Computed values

Crystal	System	Method	Remark	Result
bilayer of boron phosphide on MoSSe (Se-Mo-S from the bottom) in AbA Cb stacking	stacking order: bottom → top, anions: uppercase, in-plane lattices: strained to match	rev-vdW-DF2	not checked against measurements; sensitive to the choice of valence shells	energy relative to AbA Ba stacking -28.72 meV per unit cell; interlayer separation measured between the facing planes of atoms 3.244 Å
bilayer of boron phosphide on WSSe (Se-W-S from the bottom) with its upper layer shifted 5/12 of the cell's long diagonal from AbA Ac stacking	sites lettered from the bottom, anions in capitals, strained to a common lattice, AbA Ba is at 1/3	r2SCAN+rVV10	not checked against measurements	energy relative to AbA Ba stacking 0.28 meV per unit cell; interlayer separation measured between the facing planes of atoms 3.547 Å; electrostatic potential jump from the vacuum below to the vacuum above -648.4 mV